DFT (r2SCAN) predicts that Rb3VSeTe3 (#160) (on the lattice of Rb3NbSeTe3) has a mean electron mass of 1.26 electron masses. rev-vdW-DF2 gives carbon dioxide (#62) a mean electron mass of 0.79 electron masses. AM05 gives Hf3Si3N8 (#146) (+4.5% biaxial strain in the (0001) plane) a mean electron mass of 1.77 electron masses. rVV10 predicts that carbon bisulfide (#136) (at 0.5 GPa) has a mean electron mass of 0.96 electron masses. r2SCAN+D3(BJ) predicts that CH7Ga3O (#2) (remark: doubtful) has a mean electron mass of 4.12 electron masses. HSE06+D3(BJ) gives C18H10Cl2O2Te2 (#2) (remark: doubtful) a mean electron mass of 3.04 electron masses. PBEsol+D3(BJ) gives wurtzite cadmium(II) selenide (+6.75% shear strain between [11-20] and [0001]) a mean electron mass of 0.07 electron masses. In experiments on unstrained CdSe (P63mc), the electron mass is 0.13 m_e (mean value). MS2 gives a 2D slab of Ga4TeSeS2 (+0.75% uniaxial strain along a shortest lattice vector) a mean electron mass of 0.24 electron masses. rVV10 predicts that C3H3BrN2O3 (#11) (+1% biaxial strain in the (100) plane) has a mean electron mass of 4.00 electron masses. DFT (r2SCAN) gives ScHOSe (#11) a mean electron mass of 1.24 electron masses. rev-vdW-DF2 gives Ga4Se3S (Cm) (+1.5% shear strain between [010] and [100]) a mean electron mass of 0.12 electron masses. WC gives KVSe2 (#194) a mean electron mass of 1.02 electron masses. DFT (PBEsol) predicts that MgCd4Zn3S8 (#156) (+1.6% uniaxial strain along [0001], other dimensions held) has a mean electron mass of 0.15 electron masses. DFT (r2SCAN) gives Na2Li4Ac2BiSb3 (#8) (remark: doubtful) a mean electron mass of 0.41 electron masses. DFT (r2SCAN) gives rhombohedral double perovskite Ba2BiTaO6 (-2.4% uniaxial strain along [11-20], other dimensions held) (remark: doubtful: the cells may differ in a second way, such as a distortion that only some of them made, so their differences needn't come from the stated change) a mean electron mass of 0.48 electron masses. DFT (LDA) predicts that CdZn3S3Se (#156) has a mean electron mass of 0.13 electron masses. r2SCAN+D3(BJ) gives C4H5N3Se (#2) (on the lattice of C4H5N3S) (remark: doubtful) a mean electron mass of 1.93 electron masses. DFT (LDA) gives CsMg4SbBi2 (P4/mmm) a mean electron mass of 0.24 electron masses. DFT (LDA) predicts that AgHg2GaS4 (#121) (remark: doubtful: the gap is so narrow that the bands may be inverted) has a mean electron mass of 0.05 electron masses. r2SCAN+D3(BJ) predicts that VNbO5 (#129) (+1.5% uniaxial strain along [100]) (remark: doubtful) has a mean electron mass of 1.54 electron masses. GLLB-SC predicts that cubic perovskite strontium tin oxide (+3% biaxial strain in the (111) plane, other dimensions held) has a mean electron mass of 0.23 electron masses. DFT (r2SCAN) gives Ag2CdSiS2Se2 (#5) (-1.6% biaxial strain in the (001) plane) a mean electron mass of 0.17 electron masses. SOGGA gives hexagonal tungstia (#191) (+1.12% shear strain between [1-100] and [0001]) a mean electron mass of 0.24 electron masses. In experiments on unstrained WO3 (P21/c), the electron mass is 0.9 m_e (298 K, approximate value). r2SCAN+rVV10 predicts that fcc krypton has a mean electron mass of 0.45 electron masses. Measurements on it find an electron mass of 0.5 m_e (solid, from Wannier series of methyl iodide impurity, impurity absorption spectra).